DFT results

Compound; Space group; System; Theory; Remark; Result
Li2LaAlO4; I-42m; Cd_Li, 1 in 8; r²SCAN; -; theoretical highest occupied to lowest unoccupied eigenvalue gap 0.021 eV
two-layer pseudowollastonite (CaSiO3); -; Bi_Si (site 1 of 2), 1 in 6; HSE; -; "theoretical highest occupied to lowest unoccupied eigenvalue gap 2.432 eV; total spin magnetic moment of the cell 1 μ_B; maximum site-projected spin moment 0.394 μ_B"
TiIrP; P31m; -; SCAN+rVV10; -; theoretical highest occupied to lowest unoccupied eigenvalue gap 0.000 eV
atokite (Pd3Sn); -; -; vdW-DF-cx; -; theoretical highest occupied to lowest unoccupied eigenvalue gap 0.000 eV
Ti2Pd2GaBi; I-42d; Ti_Pd⁰, 24-atom cell; HSE; doubtful: the moment doesn't fit the electron count, so bands are partly filled on this k-mesh; "theoretical highest occupied to lowest unoccupied eigenvalue gap 0.000 eV; total spin magnetic moment of the cell 4.5 μ_B; maximum site-projected spin moment 1.285 μ_B"
Mn2V2O7; P-1; neutral vanadium-on-Mn antisite defect, 66-atom cell; HSE; -; "theoretical highest occupied to lowest unoccupied eigenvalue gap 1.090 eV; total spin magnetic moment of the cell 58 μ_B; maximum site-projected spin moment 4.329 μ_B"
ilmenite-type MgGeO3; R-3; P substituting for O, 1 in 24; r²SCAN; -; theoretical highest occupied to lowest unoccupied eigenvalue gap 1.533 eV
cubic BaSi2; -; Be_Si, 6.25% Be; GGA-PBEsol; doubtful: the moment doesn't fit the electron count, so bands are partly filled on this k-mesh; theoretical highest occupied to lowest unoccupied eigenvalue gap 0.000 eV
Sn3Ge3Si8; R3m; neutral Sn vacancy (site 1 of 3), 42-atom cell; r²SCAN; -; theoretical highest occupied to lowest unoccupied eigenvalue gap 0.000 eV
MgZnIn4O8; R3m; V_O⁰ (next to 2 In, 1 Mg and 1 Zn), 28-atom cell; r2SCANh; -; theoretical highest occupied to lowest unoccupied eigenvalue gap 1.057 eV
In4Ga3Sb7; Cm; Sb_Ga⁰ (site 1 of 3), 42-atom cell; HSE; -; theoretical highest occupied to lowest unoccupied eigenvalue gap 0.000 eV
tetragonal PdS; -; Bi_Pd (site 3 of 3), 1 in 16; GGA-PBEsol; -; theoretical highest occupied to lowest unoccupied eigenvalue gap 0.000 eV
MgLa2VO6; R-3; -; HISS; -; "theoretical highest occupied to lowest unoccupied eigenvalue gap 4.090 eV; maximum site-projected spin moment 0.847 μ_B"
Cu2ZnSnS4; I-42m; P substituting for Sn, 1 in 4; LDA; -; theoretical highest occupied to lowest unoccupied eigenvalue gap 0.000 eV
Sr9Sn3O2; P-3m1; Sb_Sn (site 2 of 2), 1 in 6; vdW-DF2; -; theoretical highest occupied to lowest unoccupied eigenvalue gap 0.000 eV
RaCdSbF; P4/nmm; V_F⁰, 32-atom cell; GGA-PBEsol; -; theoretical highest occupied to lowest unoccupied eigenvalue gap 0.000 eV
ZrPdSi; Pnma; Cd_Pd, 1 in 8; LDA; -; theoretical highest occupied to lowest unoccupied eigenvalue gap 0.000 eV
Ba3SrNb2O9; P-3m1; As_O (6-fold site), 1 in 18; LAK; -; theoretical highest occupied to lowest unoccupied eigenvalue gap 0.000 eV
Cd3HgS2Te2; R3m; Cl substituting for S (next to 4 Cd), 1 in 8; LDA; -; theoretical highest occupied to lowest unoccupied eigenvalue gap 0.000 eV
SC16 GaAs; -; P_Ga, 1 in 16; GGA-PBEsol; -; theoretical highest occupied to lowest unoccupied eigenvalue gap 0.000 eV
Mg2Cd3HgTe6; P3m1; In_Hg, 1 in 4; DSH; -; theoretical highest occupied to lowest unoccupied eigenvalue gap 0.000 eV
α-PbO2; Pbcn; Zn_Pb, 1 in 8; HSE; -; "theoretical highest occupied to lowest unoccupied eigenvalue gap 0.000 eV; total spin magnetic moment of the cell 2 μ_B; maximum site-projected spin moment 0.492 μ_B"
CaGeO3 wollastonite; P-1; Bi substituting for Ge (site 2 of 3), 1 in 6; r2SCAN0; -; "theoretical highest occupied to lowest unoccupied eigenvalue gap 3.429 eV; total spin magnetic moment of the cell 1 μ_B; maximum site-projected spin moment 0.576 μ_B"
Po2Bi2Se; R-3m; Cl substituting for Se, 1 in 7; r²SCAN; -; theoretical highest occupied to lowest unoccupied eigenvalue gap 0.000 eV